Computed values

compound & symmetry & theory & result \\
\hline
hexagonal Y$_{2}$HfScZn$_{12}$ & P-6m2 & rSCAN & electronic DOS in a window of about ±0.4 eV centered on the Fermi energy 0.417 states/eV per atom \\
rhombohedral ordered Sn$_{3.5}$Si$_{2.5}$Pb & R3m & DFT (r2SCAN) & electronic DOS in a window of about ±0.4 eV centered on the Fermi energy 0.152 states/eV per atom \\
Fe6Co5Ni & Immm & DFT (r2SCAN) & electronic DOS in a window of about ±0.4 eV centered on the Fermi energy 0.619 states/eV per atom; spin polarization ratio near the Fermi energy -57.25 %; highest spin magnetic moment among all atomic sites 3.106 Bohr magnetons \\
monoclinic ordered Mn$_{8}$Si$_{0.5}$Ge$_{0.5}$ & C2/m & AM05 & electronic DOS in a window of about ±0.4 eV centered on the Fermi energy 1.249 states/eV per atom \\